First-principles data

oxygen interstitial close to the SiO2/Si3N4 interface, 1.5 Å from interface 2 in a-Si3N4, bonded to 3 Si for q = +2 and to 2 Si for q = -2 / r2SCAN (remark: one site in one model; the defect moves or rebonds away from this site; its depth differs with its charge; the same calculation in HSE06 missed its lab check) / effective correlation energy U (charge -1) -0.09 eV
an O vacancy near the interface of amorphous ZrO2 on amorphous SiO2, 1.4 Å into the amorphous SiO2 from interface 2, at a site bonded to 2 Si + 1 Zr / r2SCAN (remark: one site in one model; the same calculation in HSE06 missed its lab check) / effective correlation energy U (charge +1) -0.95 eV
a Ga vacancy near the interface of Al2SiO5 on GaN(0001), 4.1 Å into the GaN from interface 2, the N face, (000-1), of GaN against Al2SiO5, at a site bonded to 4 N / HSE06 (remark: one site in one model; the defect moves or rebonds away from this site; includes a wider rearrangement of the stack; not converged with the cell's size; an unsure charge correction; this method missed its lab check) / effective correlation energy U (charge +3) 0.55 eV
Si vacancy near the interface of nitrided SiO2 on Si0.75Ge0.25(110) strained to Si, z = 8.5 Å into Si0.75Ge0.25, with z = 0 at interface 1, site surrounded by 3 Ge and 1 Si nearest neighbours / TASK (remark: one site in one model; the same calculation in HSE06 missed its lab check) / effective correlation energy U (charge +1) 0.21 eV / effective correlation energy U (charge 0) 0.62 eV / effective correlation energy U (charge -1) 0.36 eV / effective correlation energy U (charge -2) 0.34 eV
interstitially incorporated O close to where the SiO2 film meets the Si(001) substrate in model 3, 2.4 Å from interface 1 in a-SiO2, bonded to 2 Si for q = 0 and to 2 Si for q = -2 / HISS (remark: one site in one model; the defect moves or rebonds away from this site; its depth differs with its charge; the same calculation in HSE06 missed its lab check) / effective correlation energy U (charge -1) 0.85 eV
interstitial O near the interface of SiO2 on 4H-SiC(11-20), 0.4 Å into the amorphous SiO2 from interface 2, bonded to 1 C + 2 Si at charge 0, bonded to 2 Si at charge -2 / HISS (remark: one site in one model; its rebonding leaves an atom further out short of a bond; its depth differs with its charge; the same calculation in HSE06 missed its lab check) / effective correlation energy U (charge -1) 0.43 eV
La on Hf's site near the interface of monoclinic HfO2(001) on amorphous SiO2, d = 0.9 Å from interface 2 into the monoclinic HfO2 layer, site with 7 O nearest neighbours / r2SCAN (remark: one site in one model; involves a charge at which the stack's own anions bond to each other; the same calculation in HSE06 missed its lab check) / effective correlation energy U (charge 0) 0.24 eV
S_O near the amorphous HfO2/MoS2 monolayer heterointerface, a-HfO2 side, 0.9 Å from interface 2, site with 3 Hf nearest neighbors / TASK (remark: one site in one model; a nearby site is lower; a lower state of another sort isn't counted; includes a wider rearrangement of the stack; not converged with the cell's size; the same calculation in HSE06 missed its lab check) / effective correlation energy U (charge +3) -2.16 eV / effective correlation energy U (charge +2) 2.66 eV